DFT results

zinc-blende CdTe (space group F-43m), Ag on Cd's site next to P on Te's site, charge -1, C3v symmetry by r2SCAN meta-GGA => P-Ag bond distance at the defect in the 64-site cell with one k-point 2.506 Å, total spin magnetic moment 1 μ_B